formula	space group	method	remark	bulk elastic modulus [GPa]
MoRu4Al3	P4/mmm	SevenNet-0 (machine-learned potential)	-	247
cadmium gallium oxide (CdGa2O4)	No. 74	MACE-MPA-0 (machine-learned potential)	-	160
In3GaTeSe3	No. 6	DFT (PBEsol)	doubtful: it relaxed to a cell whose proportions differ from the given one's by over 8%	34
Lu3Zr	Pm-3m	DFT-LDA	-	65
MgBe3Se4	P-43m	SOGGA	-	71
Mg6ZnGa	I4/mmm	DFT (PBEsol)	-	41
Sr2In2Si2PN5	No. 1	MACE-MPA-0+D3(BJ) (machine-learned potential)	-	89
LaIrGe2Sn	No. 107	PET-OMat-S (machine-learned potential)	-	93
intermetallic Hf2MoPd	No. 225	DFT (PBEsol)	-	177
barium rhodium cobalt arsenide (BaRhCoAs2)	No. 119	PET-OMat-S (machine-learned potential)	-	62
W2GeSi	Fm-3m	DFT (PBEsol)	-	237
barium beryllium silicide (BaBeSi)	No. 62	DFT-LDA	-	43
RhSc3S6	R-3	vdW-DF2	-	64
calcium copper nickel germanide (Ca2CuNiGe2)	No. 115	HSE06 hybrid DFT	-	61
half-Heusler TiPtGe	No. 216	r2SCAN meta-GGA	-	168
potassium scandium chloride (K3ScCl6)	No. 148	DFT-LDA	-	22
TaPd	P4/mmm	PET-OMAD-S (machine-learned potential)	-	194
YGaSe3	R3m	rev-vdW-DF2	-	36
intermetallic ScRuNiIn	No. 216	DFT-LDA	-	171
Mg3La3Sc3Cd2In	No. 44	MACE-MPA-0 (machine-learned potential)	-	48
intermetallic WNbCu3Al3	No. 99	DFT (PBEsol)	-	157
intermetallic Au7Cu	No. 225	HSE06 hybrid DFT	-	145
Zn2GeSiBiSb3	No. 1	PET-OMAD-S (machine-learned potential)	-	50
BaNiCu2	R-3m	SevenNet-0 (machine-learned potential)	-	56
SrCaSbI	R3m	PET-OMAD-S (machine-learned potential)	-	24
Sr2Cd2SiGe	No. 99	HSE06 hybrid DFT	-	46
calcium hafnium zirconium antimonide (Ca2HfZrSb4)	No. 10	PET-MAD-S 1.6 (machine-learned potential)	-	57
CdTiTeO6	P312	MACE-MPA-0 (machine-learned potential)	-	111
intermetallic CoNiAgAl	No. 25	PET-OMat-S (machine-learned potential)	-	131
Ga2Al2BAs5	No. 160	PET-OMat-S+D3(BJ) (machine-learned potential)	-	78
indium gallium aluminum phosphide (InGa2Al3P6)	No. 156	GFN1-xTB (tight binding)	-	71
intermetallic CuAg	No. 227	PET-OMAD-S (machine-learned potential)	-	132